Calculated properties

Task: estimate the LDA result for Ni3Al4 in No. 12 (uniaxially strained by -1% along [001]).
Answer: density of states within about 0.2 eV of the Fermi energy 0.482 states/eV per atom

Task: estimate the revPBE result for MgCuO2 in No. 187.
Answer: density of states within about 0.2 eV of the Fermi energy 0.442 states/eV per atom and mean Fermi velocity ⟨v_F⟩ 2.952 10⁵ m/s

Task: estimate the PBE result for RuCu2Al6 in No. 139 (3 GPa).
Answer: density of states within about 0.2 eV of the Fermi energy 0.411 states/eV per atom

Task: estimate the LAK result for CoAl (cobalt aluminide) in No. 166 (under biaxial strain of -2% in the (0001) plane).
Answer: density of states within about 0.2 eV of the Fermi energy 0.492 states/eV per atom, mean Fermi velocity ⟨v_F⟩ 4.869 10⁵ m/s, spin polarisation of the electronic states near the Fermi level -39.74 % and maximum site-projected spin moment 1.523 μ_B

Q: What does r2SCAN give for NiCu in No. 65 (remark: doubtful)?
A: The density of states within about 0.2 eV of the Fermi energy is 0.846 states/eV per atom.

Q: What does PBE give for CuO in P42/mmc (-1.5% biaxial strain in the (001) plane)?
A: The density of states within about 0.2 eV of the Fermi energy is 0.574 states/eV per atom, the mean Fermi velocity ⟨v_F⟩ is 2.869 10⁵ m/s, the energy relative to the unstrained structure is 3.362 meV per atom and the avg. in-plane stress (+ = tension) is -2.920 GPa.

Q: What does PBEsol give for a two-dimensional (2D) nanosheet of NbSeTe?
A: The density of states within about 0.2 eV of the Fermi energy is 0.695 states/eV per atom.

Q: What does r2SCAN give for AuGaO2 in No. 156 (in the AgGaO2 lattice) (remark: doubtful)?
A: The density of states within about 0.2 eV of the Fermi energy is 0.242 states/eV per atom.

Task: estimate the PBE+D3(BJ) result for SbNbBi2I2 in No. 187.
Answer: density of states within about 0.2 eV of the Fermi energy 0.716 states/eV per atom

Q: What does r2SCAN give for Sr2RuTiO6 in No. 87?
A: The density of states within about 0.2 eV of the Fermi energy is 0.203 states/eV per atom, the spin polarisation of the electronic states near the Fermi level is -100 % and the maximum site-projected spin moment is 1.116 μ_B.

Task: estimate the LDA result for Ti2CoCu in No. 123 (under biaxial strain of +1% in the (100) plane).
Answer: density of states within about 0.2 eV of the Fermi energy 1.298 states/eV per atom, mean Fermi velocity ⟨v_F⟩ 2.392 10⁵ m/s and maximum site-projected spin moment 0.000 μ_B

Q: What does vdW-DF-cx give for HfTa2TiSi4 in No. 160?
A: The density of states within about 0.2 eV of the Fermi energy is 0.589 states/eV per atom.